Computed values

Within DFT (LDA), ZrTiTe4 (P2/m, monoclinic) (+2.4% biaxial strain parallel to (100), zero out-of-plane strain) is found to have a minimum optical phonon frequency ω_min at the Γ point (imaginary modes negative) of 78.93 1/cm.
Within r²SCAN+D3(BJ)-ATM, CsAuBr6 (R-3, rhombohedral) is found to have a minimum optical phonon frequency ω_min at the Γ point (imaginary modes negative) of 41.17 1/cm.
MgRuPdIn (F-43m, cubic) (-0.8% equibiaxial strain in (111)) was studied in DFT-PBEsol, where its minimum optical phonon frequency ω_min at the Γ point (imaginary modes negative) equals 157.2 1/cm.
MgCd3ZnTe5 (R3m, rhombohedral) was studied in PET-OMat-S (machine-learned potential), where its minimum optical phonon frequency ω_min at the Γ point (imaginary modes negative) equals 20.89 1/cm, its κl,avg (300 K) equals 3.737 W/m·K, its lattice thermal conductivity perpendicular to the c axis at room temperature equals 4.051 W/m·K and its average lattice thermal conductivity of the isotopically pure crystal at room temperature equals 3.801 W/m·K.